Computed values

Calculations on a free-standing (001) film of 8 cation layers cut from polar orthorhombic (Pca21) ZrO2 (polar axis c, with 2 H2O taken up on each face per 27 Å² cell, faces named by its polarization as cut) with r2SCAN+rVV10 (remark: not checked against measurements; the film left that phase as it relaxed, and what it became depends on the search) yield a relative change in interlayer spacing from the bulk value for cation layers 7 and 8 (layer 1 at the positive face of the polarisation) of 8.8 %.